Simulation summary

Q: What does PET-OMat-S (machine-learned potential) give for tetragonal LaMg6In2 (space group #123)?
A: The bulk modulus is 40 GPa.

Task: estimate the PBEsol result for orthorhombic Ru2PtNi (space group #65) (+2.4% isotropic strain within the (100) plane).
Answer: electron-phonon coupling constant λ 0.654 and electrons' mean free path at 300 K 3.073 nm

Task: estimate the r2SCAN result for monoclinic HfGe3O8 (space group #6).
Answer: calculated band gap 3.68 eV

Q: What does LDA give for rocksalt BaO (+0.5% isotropic strain within the (001) plane)?
A: The energy relative to the unstrained cell is 0.477 meV/atom and the mean in-plane stress, positive in tension is 0.856 GPa.